Computed values

C6H10Cl4N4Pd (space group P-1) by PET-OMat-S+D3(BJ) (machine-learned potential) => volume per atom 12 Å3/atom
HfTiAu8Zn6 (space group Cmmm), -1.2% uniaxial strain along [100] by r2SCAN meta-GGA => lattice parameter a 6.704 Å, b lattice parameter 13.40 Å, c lattice constant 5.799 Å, D$_{calc}$ 13.99 g/cm³, mean nearest-neighbor separation 2.737 Å, shortest Au–neighbor distance in the first coordination shell 2.709 Å
C6H12N3OP (space group R3m) by MS1 => hole effective mass (harmonic mean over directions) 2.068 mₑ
orthorhombic Au$_{5}$Cr$_{3}$ (space group Cmmm), at a pressure of 6 GPa by DFT-LDA (remark: not the ground state) => density of electronic states g(E) within roughly 0.2 eV on either side of the Fermi level 1.044 states/eV per atom, spin polarization ratio near the Fermi energy 39.58 %, highest spin moment of any atom 3.374 Bohr magnetons